Calculated properties

PBEsol gives Sr2Cu2SiGe (space group Pmm2) (+2% biaxial strain in the (001) plane) a V/N of 23 Å³/atom.
WC predicts that rhombohedral BiRuO3 (space group R3c) (pressurized to 5 GPa) has a N(E) within ~0.2 eV of E_F of 0.560 states/eV per atom.